Formula; Symmetry; System; Functional; Result
Ca3RhSn3(110) slab; #12; thickness t = 8.4 Å; hybrid DFT (HSE06); computed band gap 0.0 eV
Y2IrGe; #11; -; DFT (r2SCAN); "lattice constant a 5.806 Å; lattice constant b 4.103 Å; lattice constant c 8.062 Å; density 8.197 g/cm³; mean distance to the nearest neighbour 2.762 Å; β of the conventional cell 111.0 °"